- a free-standing (-111) film of 6 cation layers cut from monoclinic (P21/c) ZrO2, bare, doped with 2 Lu for Zr and 1 O vacancy per 44 Å² cell, dopants in the second cation layer: one-shot HSE06 on r²SCAN+rVV10 orbitals and geometries (remark: not checked against measurements; includes a move of the O vacancy to the surface) ΔE_sol for host + bixbyite Lu2O3 → Lu-doped host + monoclinic ZrO2 0.155 eV per Lu
- a free-standing (-111) film of 6 cation layers cut from monoclinic (P21/c) Hf0.5Zr0.5O2, Hf and Zr in alternate planes, bare, doped with 2 Lu for Hf and 1 O vacancy per 44 Å² cell, dopants in the outermost cation layer: one-shot HSE06 on r²SCAN+rVV10 orbitals and geometries (remark: not checked against measurements) ΔE_sol for host + bixbyite Lu2O3 → Lu-doped host + monoclinic HfO2 -0.144 eV per Lu